Calculated properties

the intermediate in the aqueous cleavage of the In-As bond of In(OH)₂(H₂O)-AsH₂ (a cluster model of InAs) by water (1 further explicit water, in pure water, hydrolysis; at this point: with the bond whole and no new group other than water on the metal) was studied in ωB97M-V/SMD//B3LYP-D4, where its In-As Wiberg bond order (bond to the leaving group) equals 0.46, its intrinsic atomic orbital charge on the central In equals 1.48 e and its intrinsic atomic orbital charge on the leaving As equals 0.28 e.